DFT results

- m-hafnium oxide, tungsten atom occupying a hafnium lattice site, total spin moment of 0 μB in the +2 charge state and 1 μB in the +1 charge state: HSE06 (remark: the host also self-traps holes; such energies were too low in their lab check) Eem for hole capture at q = +1 (vertical, if radiative) 1.90 eV, vertical optical transition energy for hole ionization at q = +2 3.74 eV
- β-silicon nitride, pair made of a germanium atom occupying a silicon lattice site and a vacant nitrogen site, at the N site with 3 Si neighbors (average distance 1.74 Å), spin moment 1 μB in the -2 charge state and 0 μB in the -3 charge state, with the -2 charge state in a metastable structure: HSE06 (remark: it has rearranged away from the named sites; such energies were too low in their lab check) vertical transition energy for radiative electron capture, initial charge state -2 0.63 eV, vertical absorption energy for exciting an electron from the defect at charge -3 to the conduction band 2.74 eV, Eem for hole capture at q = -3 (vertical, if radiative) 3.03 eV, vertical optical transition energy for hole ionization at q = -2 5.13 eV
- 4H-silicon carbide, antisite silicon on the carbon sublattice, quasi-cubic C site, spin moment 1 μB in charge state +1 and 0 μB in charge state 0: HSE06 (remark: such energies were too low in their lab check) vertical transition energy for radiative electron capture, initial charge state +1 2.47 eV, vertical optical transition energy for hole ionization at q = +1 0.67 eV